Computed values

The etch reaction MgF2(s) + 2 N2H4(g) → MgF2(N2H4)2(g) of MgF2 in its bulk form (P42/mnm) was studied in HSE06-D3(BJ)//r2SCAN+rVV10 (remark: only r2SCAN+rVV10 has a lab check's verdict), where its overall reaction energy, normalized per atom removed equals 1.67 eV.
Within rev-vdW-DF2//r2SCAN+rVV10, the reaction Co* + 2 Cl* + 2 H2(g) → CoH2(g) + 2 HCl(g) at the added Co atom (originally bonded to 4 Cl) on CoCl2(10-14) slab with one more CoCl2 unit (1.49 nm² slab cell) (remark: r2SCAN+rVV10 missed its lab check on which materials etch) is found to have an overall reaction energy, normalized per atom removed of 4.53 eV.
The reaction Zr* + 4 F* + 4 Sn(acac)2(g) → Zr vacancy + Zr(acac)4(g) + 4 SnF(acac)(g) at a top Zr atom (originally bonded to 6 F; already out on the surface, 6.4 Å from its lattice site) on fluorinated monoclinic ZrO2(-111), with 18.0 F per nm² (in a rebuilt form of the surface, 1.33 nm² cell) was studied in r2SCAN+rVV10 (remark: this method missed its lab check on which materials etch; the surface has many rebuilt forms, and lower ones may exist; the surface is metastable, as it has a lower form), where its overall reaction energy, normalized per atom removed equals 1.69 eV.
The etch reaction MnCl2(s) + 2 HNMe2(g) → Mn(NMe2)2(g) + 2 HCl(g) of MnCl2 in its bulk form (R-3m) was studied in HSE06-D3(BJ)//r2SCAN+rVV10 (remark: only r2SCAN+rVV10 has a lab check's verdict), where its overall reaction energy, normalized per atom removed equals 5.26 eV.
Within r2SCAN+rVV10, the reaction Pd* + 2 Cl* + NMe3(g) → Pd vacancy + PdCl2(NMe3)(g) at a top Pd atom (originally bonded to 4 Cl) on α-PdCl2(110) (1.55 nm² slab cell) (remark: not checked against measurements) is found to have an overall reaction energy, normalized per atom removed of 3.38 eV.
Within rev-vdW-DF2//r2SCAN+rVV10, the reaction Ni* + 2 CO(g) → Ni(CO)2(g) at the added Ni atom (originally bonded to 3 Ni) on Ni(111) with an adatom (1.30 nm² cell) (remark: not checked against measurements) is found to have an overall reaction energy, normalized per atom removed of -1.09 eV.
Within ωB97M-V//r2SCAN+rVV10, the reaction Sn* + 4 F* + DME(g) → Sn vacancy + SnF4(DME)(g) (DME = 1,2-dimethoxyethane) at a top Sn atom (originally bonded to 6 F) on (001)-oriented SnF4 surface (1.65 nm² slab cell) (remark: not checked against measurements) is found to have an overall reaction energy, normalized per atom removed of 2.70 eV.
The reaction Al* + 3 F* + 3 SiBr4(g) → Al vacancy + AlBr3(g) + 3 SiFBr3(g) at a top Al atom (originally bonded to 5 F) on α-AlF3(11-20) (1.39 nm² slab cell) was studied in ωB97M-V//r2SCAN+rVV10 (remark: r2SCAN+rVV10 missed its lab check on which materials etch), where its overall reaction energy, normalized per atom removed equals 3.11 eV.
Within HSE06-D3(BJ)//r2SCAN+rVV10, the etch reaction LaCl3(s) + 2 NH3(g) → LaCl(NH2)2(g) + 2 HCl(g) of LaCl3 in its bulk form (P63/m) (remark: only r2SCAN+rVV10 has a lab check's verdict) is found to have an overall reaction energy, normalized per atom removed of 6.54 eV.
The reaction Y* + 3 F* + 2 HCl(g) → YFCl2(g) + 2 HF(g) at the added Y atom (originally bonded to 6 F) on YF3(010) slab with one more YF3 unit (1.66 nm² slab cell) was studied in rev-vdW-DF2//r2SCAN+rVV10 (remark: r2SCAN+rVV10 missed its lab check on which materials etch), where its overall reaction energy, normalized per atom removed equals 3.17 eV.
The reaction Al* + 3 F* + 2 CH3SH(g) → Al vacancy + AlF(SCH3)2(g) + 2 HF(g) at a top Al atom (originally bonded to 3 F and 3 O) on fluorinated α-Al2O3(0001), with 10.2 F per nm² (in a rebuilt form of the surface, 1.37 nm² cell) was studied in rev-vdW-DF2//r2SCAN+rVV10 (remark: r2SCAN+rVV10 missed its lab check on which materials etch; the surface has many rebuilt forms, and lower ones may exist), where its overall reaction energy, normalized per atom removed equals 5.54 eV.
The reaction Hf* + 4 Cl* + CF3COOH(g) → Hf vacancy + HfCl3(CF3COO)(g) + HCl(g) at a top Hf atom (originally bonded to 4 O and 3 Cl) on chlorinated monoclinic HfO2(-111), with 9.2 Cl per nm² (1.31 nm² cell) was studied in rev-vdW-DF2//r2SCAN+rVV10 (remark: r2SCAN+rVV10 missed its lab check on which materials etch; includes the strain of a crowded layer; may include a rearrangement of the surface), where its overall reaction energy, normalized per atom removed equals 0.98 eV.
Within RPBE//r2SCAN+rVV10, the etch reaction CdF2(s) + 2 HNMe2(g) → Cd(NMe2)2(g) + 2 HF(g) of CdF2 in its bulk form (Fm-3m) (remark: only r2SCAN+rVV10 has a lab check's verdict) is found to have an overall reaction energy, normalized per atom removed of 2.96 eV.
The etch reaction MgO(s) + 2 HCl(g) + 2 CH3CN(g) → MgCl2(CH3CN)2(g) + H2O(g) of MgO in its bulk form (Fm-3m) was studied in ωB97M-V//r2SCAN+rVV10 (remark: only r2SCAN+rVV10 has a lab check's verdict), where its overall reaction energy, normalized per atom removed equals -0.40 eV.
Within rev-vdW-DF2//r2SCAN+rVV10, the reaction Hf* + 4 F* + N2H4(g) → Hf vacancy + HfF4(N2H4)(g) at a top Hf atom (originally bonded to 6 F) on (100)-oriented HfF4 surface (1.52 nm² slab cell) (remark: not checked against measurements) is found to have an overall reaction energy, normalized per atom removed of 1.69 eV.
The reaction Hf* + 4 F* + 2 Htfac(g) → Hf vacancy + HfF2(tfac)2(g) + 2 HF(g) (tfac = trifluoroacetylacetonate) at a top Hf atom (originally bonded to 6 F) on (100)-oriented HfF4 surface (1.52 nm² slab cell) was studied in rev-vdW-DF2//r2SCAN+rVV10 (remark: r2SCAN+rVV10 missed its lab check on which materials etch), where its overall reaction energy, normalized per atom removed equals 2.38 eV.